Calculated properties

At the DFT (PBEsol) level, RhIrCa₂N₂ (Pmmm) shows a ΘD (elastic) of 373.7 K.
At the DFT (PBEsol) level, InCa₃O (Pm3̄m) (remark: without LO-TO splitting) shows a highest optical phonon frequency at Γ of 271 1/cm.
At the rVV10 level, GeScSbSe (P3m1) (remark: doubtful: the gap is so narrow that the bands may be inverted) shows a me* of 1.28 mₑ.
At the r2SCAN meta-GGA level, AlNiCo₂ (P4/mmm) (at 12 GPa) shows a net spin moment of 0.77 μB/atom.
At the DFT-LDA level, RuHCl6 (C2/m) (at 2 GPa) shows a net spin moment of 0.00 μB/atom.
At the HSEsol level, Y6Ag3AuIn2 (I4mm) shows a volume per atom of 24.0 Å³ per atom.
At the r2SCAN meta-GGA level, MoPd5 (P-62m) shows a volume per atom of 14.8 Å³ per atom.
According to DD-RSH-CAM, ferroelectric orthorhombic HfO₂ (-2% biaxial strain in the (100) plane) has a theoretical band gap Eg of 7.21 eV. Experimentally, unstrained HfO2 (amorphous) has a band gap of 5.7 eV (electron energy loss spectroscopy).
According to r2SCAN meta-GGA, Au₂HPS₄ (P1) (+3% biaxial strain in the (001) plane) has a strain energy per atom of 1.613 meV atom⁻¹ and a mean in-plane stress (negative in compression) of 0.330 GPa.
According to mBEEF, AlCuIrZr (F4̄3m) has a volume per atom of 15.3 Å³ per atom.
According to DFT (PBEsol), TaLuN₂O (Ima2) has a directional harmonic mean hole mass ⟨1/mh*⟩⁻¹ of 1.417 mₑ, a VRH shear modulus G of 109.0 GPa, a VRH Young's modulus of 282.5 GPa, a Voigt-Reuss-Hill Poisson ratio ν_VRH of 0.295 and a polycrystalline longitudinal elastic wave velocity vl of 5.825 km s⁻¹.
According to HSEsol, MnSrCs₂Br₆ (Fm3̄m) has a net spin moment of 0.50 μB/atom.
At the mBEEF level, ordered Cd₀.₂₅Mg₀.₇₅O (R3̄m) shows a theoretical band gap Eg of 2.95 eV.
At the BLYP level, VRh (Pm-3m) shows a formation enthalpy of -0.21 eV/atom.
At the HSE06 hybrid DFT level, CdPb₅S₅Se (P3m1) (-1% uniaxial strain along [0001]) shows a theoretical band gap Eg of 0.94 eV.
At the PET-MAD-S 1.6+D3(BJ) (machine-learned potential) level, GaIn₂Sc₄N₇ (R3m) shows a K0 of 211 GPa.
According to DFT (PBEsol), Al₅Ti₃ (Pmmm) has a lowest zone-center optical phonon frequency (negative if imaginary) of 184.8 1/cm.
According to TM, V₂TaSiC₄ (P3m1) (+2% biaxial strain in the (10-10) plane, other dimensions held) has a theoretical band gap Eg of 0.00 eV.
According to MACE-MPA-0 (machine-learned potential), Ni₆ZrSi₄ (P6̄m2) has an elastic tensor component C44 of 100.4 GPa, a Voigt-Reuss-Hill Poisson ratio ν_VRH of 0.302, a polycrystalline longitudinal elastic wave velocity vl of 6.410 km s⁻¹, a transverse elastic wave velocity in the polycrystal of 3.412 km s⁻¹ and a ΘD (elastic) of 491.0 K.
At the rev-vdW-DF2 level, Cs2KTlF4 (Cm) (remark: doubtful: it includes the strain energy of another functional's geometry) shows a formation enthalpy of -2.55 eV/atom.
According to r2SCAN meta-GGA, cubic perovskite MoBaO₃ has a lowest zone-center optical phonon frequency (negative if imaginary) of 144.5 1/cm.
According to r2SCAN meta-GGA, CsNdS2 (P63/mmc) (at 1 GPa) has a volume per atom of 30.5 Å³ per atom.
At the PET-OMAD-S (machine-learned potential) level, ordered SnS₀.₈Te₀.₂ (C2/m) (remark: without LO-TO splitting) shows a highest optical phonon frequency at Γ of 214 1/cm.
At the DFT (PBEsol) level, TlPS₂Se₂ (P1) shows a formation enthalpy of -0.15 eV/atom.